With SevenNet-l3i5 (machine-learned potential), we obtain for a neutral O interstitial in CsTiO6I in P312 (27-atom cell, from the pure elements) an E_f of 1.1 eV.

Calculations on a nanosheet of orthorhombic S1 Se1 W1 in Pmma, no. 51 (4 layers) with HSE06+D3(BJ) yield an electron affinity (EA) of 3.8 eV.

With hybrid DFT (HSE06), we obtain for Nb substituting for Ge in alpha-GeTe in R3m (1 in 27) a lattice parameter a of 4.171 Å, a cell parameter along the c axis of 11.04 Å, a doped-site bond distance d_avg, averaged over the 6 nearest neighbours of 2.944 Å and a relative variation of the volume per atom of -0.625 %.

With rev-vdW-DF2, we obtain for a nanosheet of orthorhombic Au1 Ga1 Te2 in Ibam, no. 72 (2 layers) an electron effective mass of 0.13 m_e.

With DFT (PBEsol), we obtain for the point defect As_N (next to 2 Nb and 3 Ta) in trigonal N2 Nb1 Ta1 in P321, no. 150 (1 in 18) a density of states within about 0.4 eV of the Fermi energy of 0.163 states/eV per atom.

With DFT (r2SCAN), we obtain for the orthorhombic Ag1 Au2 Cu1 Sn2 (001) surface in Immm, no. 71 (6.8 Å film) (remark: doubtful) a density of states within about 0.2 eV of the Fermi energy of 0.375 states/eV per atom.

With hybrid DFT (HSE06), we obtain for the rhombohedral As1 Cl1 Sr2 (11-20) surface in R-3m, no. 166 (11.1 Å film) an ionisation energy of 3.7 eV.

With LAK, we obtain for a neutral Sn interstitial in CaB12Sn in Fm-3m (56-atom cell, from the pure elements) (remark: doubtful: it includes the strain energy of another functional's geometry) an E_f of 6.5 eV.